{"formula": "Ho-doped antipolar orthorhombic Pbca ZrO₂ with 18.8% Ho on the cation sites and 4.69% charge-compensating O vacancies on the O sites", "case": "no applied stress, one SQS realization with cell contents Zr₂₆Ho₆O₆₁", "xc": "r2SCAN+rVV10", "remark": "the antipolar phase is strongly distorted; a more distorted form of the stress-free antipolar phase is lower", "ECN of Ho": 6.8, "mean interatomic distance from Ho to its bonded neighbors [Å]": 2.298, "ECN of Zr": 6.6, "mean interatomic distance from Zr to its bonded neighbors [Å]": 2.142, "ECN of O": 3.4, "mean interatomic distance from O to its bonded neighbors [Å]": 2.163}